Calculated properties

- freestanding ZrO2 membrane with (001) faces and 8 cation layers, derived from the polar oIII polymorph (Pca2_1), c is the polar axis, 2 O per 27 Å² exchanged for F on each surface (2 F per O), faces assigned from the as-cleaved polarization: HSE06 on r2SCAN+rVV10 geometries (remark: not checked against measurements; the film left that phase as it relaxed, and what it became depends on the search; rough, as the bare film leaves this phase) total-energy change per oxygen atom of the bare film replaced by 2 F, with uptake of HF and release of H2O (exothermic if negative) -2.433 eV
- reaction RhHCl2* + H* → RhCl2* + H2* on the Rh(111) surface: RPBE//rev-vdW-DF2 (remark: only an estimate, as no saddle converged) activation energy relative to the separately adsorbed reactants 0.44 eV
- Langmuir–Hinshelwood step H* + Ti(CH3CH(CH3)O)(NH2)* → CH3CH(CH3)OH* + Ti(NH2)* on TiN(100) (N/Ti-terminated): optB88-vdW//rev-vdW-DF2 (remark: the same calculation in rev-vdW-DF2 missed its lab check) activation energy relative to the separately adsorbed reactants 2.47 eV
- H-terminated Si(100)-(2×1) (one H per dimer atom), Al atom (in C4H10Al; bonded to 2 C, and to Si of the surface) of the adsorbed product of the step Si-H* + AlEt3 → Si-AlEt2* + C2H6, θ = 0.85 nm⁻²: HSE06 ΔSCF on r2SCAN+rVV10 geometries (remark: not checked against measurements; the product may have lower forms) binding-energy shift of the Al 2p3/2 photoelectron peak relative to the Al site with 3 Al–C bonds in the gas-phase AlEt3 precursor -1.00 eV
- the gas-phase reaction Ga(OEt)3 → GaH(OEt)2 + MeCHO: transition-state theory on PBE0-D3(BJ) (remark: not checked against measurements) log10 of the high-pressure-limit unimolecular rate constant k∞ in s⁻¹ at 200 °C -2.8, log10 of the high-pressure-limit unimolecular rate constant k∞ in s⁻¹ at 300 °C 0.1, log10 of the high-pressure-limit unimolecular rate constant k∞ in s⁻¹ at 400 °C 2.2
- substitutional F on the O site in amorphous In-Zn-O (In:Zn = 2:1), site mean: DD-PBE0 (remark: a learned potential made the glass; not checked against measurements; only 8 of 16 sites gave a value; some sites trap no further electrons; some of its traps are shallow in r2SCAN, and may ionise in a larger cell) E_CBM - E(+/-) -0.82 eV
- pseudomorphic V on Co(0001): RPBE (remark: the same calculation in r2SCAN+rVV10 missed its lab check on wetting) film growth energy per atom for ML 1 with unstrained bulk metal as the reference (negative sign = wetting) 0.45 eV, film growth energy per atom for monolayer 2, referenced to the relaxed bulk metal 0.16 eV, film growth energy per atom for monolayer 3, referenced to the relaxed bulk metal 0.24 eV, change in surface energy on adding the first monolayer, relative to the bulk metal 1.32 J/m², binding energy per atom of the first monolayer relative to free atoms (positive = bound) 4.38 eV
- Ga3≡N• dangling bond near the HfO2/GaN(0001) interface, 1.1 Å into the GaN from interface 2, the N face, (000-1), of GaN against HfO2, total charge 0, reaction: N• + H2 → N-H + H: RPBE (remark: one path at one site in one model; the start is hardly a minimum; the released atom ends up bonded, not free; no saddle lies above both ends; not checked against measurements) forward barrier height 0.00 eV
- insertion TiCl4(g) + SiCl2(g) → Ti(SiCl3)Cl3(g): ωB97X-D3(BJ) ΔSr(T = 298 K, P = 1 bar) -163.0 J/(mol K), ZPE contribution to the enthalpy of reaction 5.1 kJ mol⁻¹
- a-Si3N4 surface bearing 4.3 NH2 groups and 4.3 NH groups per nm², reaction BuCCH → C6H10* (in which the surface's Si-N bond parts; BuCCH = 1-hexyne), surface cell area 1.16 nm²: HSE06-D3(BJ)//r2SCAN+rVV10 (remark: not checked against measurements; its edge-sharing tetrahedra may be unusually reactive; one patch of a glass that a learned potential made; the slab has a lower form) energy change of reaction from isolated reactants to adsorbed products -1.86 eV
- amorphous Si2N2O, reaction Si-N + H2O → Si-OH + H-N of one molecule with one Si-N bond, at one 1.79 Å bond picked for a low transition state, with the attacked Si bonded to 4 N, and the leaving N to 3 Si at angles of 93° and 156° to the bond, with the molecule beside it, before it reacts: r2SCAN+rVV10 (remark: a learned potential made the glass) interatomic distance from the attacked Si center to the leaving-group N 1.79 Å, distance between the attacked Si and the O of the molecule 3.30 Å, distance between the O of the molecule and the transferred H 0.97 Å, separation between the departing nitrogen and the hydrogen being transferred 3.57 Å
- non-crystalline SiO2 with 4.1 surface OH groups per square nanometer, tetrakis(dimethylamido)hafnium adsorbed on a full inhibitor layer of trimethoxy(propyl)silane (bound by Si(nPr)(OMe)3 + H* → SiC5H13O2* + CH4O; 2.8 per nm²), surface cell area 1.45 nm²: ωB97M-V//r2SCAN+rVV10 (remark: not checked against measurements; one patch of a glass that a learned potential made; the slab has a lower form) molecular adsorption energy, E(surface + molecule) − E(surface) − E(molecule) -0.76 eV
- wurtzite GaN with Li on 8.33% of the cation sites and Si on 16.7% of the cation sites, stress-free, one quasi-random Ga36Si8Li4N48 cell: r2SCAN+rVV10 crystallographic density 5.466 g/cm3, effective IR-active phonon frequency for E ⊥ c 561 cm⁻¹, effective polar phonon frequency along the c axis 552 cm⁻¹
- amorphous Al2O3 with 7.2 OH per nm², MoO2Cl2 adsorbed on a full inhibitor layer of 1,2-ethanedithiol (bound by ethanedithiol + OH* → C2H5S2* + H2O; 2.7 per nm²), less one molecule per cell,, 1.11 nm² cell, gas at 10 Pa: transition-state theory on optB88-vdW//r2SCAN+rVV10 (remark: not checked against measurements; one patch of a glass that a learned potential made; the slab has a lower form; with estimated vibrations) log10 of the equilibrium fractional coverage by the intact molecule at 400 °C, ignoring reactions -3.3
- gaseous RuO2Cl2⁻, doublet, anion of: dichlorodioxoruthenium: ωB97X-D3(BJ) central atom–ligand distance d(Ru–O) 1.694 Å, central atom–ligand distance d(Ru–Cl) 2.280 Å, bond angle ∠(Cl–Ru–Cl) 92 degrees, smallest ∠(Cl–Ru–O) 110 degrees, θ_max(Cl–Ru–O) 111 degrees, bond angle ∠(O–Ru–O) 119 degrees
- diamond (C), (O_C + Sn_C) complex, charge -2, atom: Sn with 1 O at 1.82 Å and 7 C at 1.93 to 2.55 Å, part of the defect: PBEsol ΔSCF on r2SCAN geometries (remark: such values missed their lab check, which had only other elements) Sn 3d core-level binding energy shift relative to substitutional Sn on the C site in charge state 0 -2.43 eV